First-principles data

At the GFN1-xTB (tight binding) level, Si₂CGe (space group Fmm2, orthorhombic) shows a mean atomic volume of 17.8 A^3/atom.